| crystal | space group | system | theory | result |
|---|---|---|---|---|
| NiTe | R3m | (11-20) surface, 20.7 Å film | optB88-vdW | density of states within about 0.2 eV of the Fermi energy 0.598 states/eV per atom |
| Co | #166 | (0001) surface plane, 6.7 Å film | r2SCAN meta-GGA | density of states within about 0.2 eV of the Fermi energy 0.778 states/eV per atom; largest atomic spin magnetic moment 2.110 μB |
| ScGa | Cmcm | (100) surface, 15.8 Å film | HSE06 hybrid DFT | density of states within about 0.2 eV of the Fermi energy 0.641 states/eV per atom |
| Pt4AuCu | P4/mmm | - | r2SCAN+SOC | density of states within about 0.2 eV of the Fermi energy 0.988 states/eV per atom |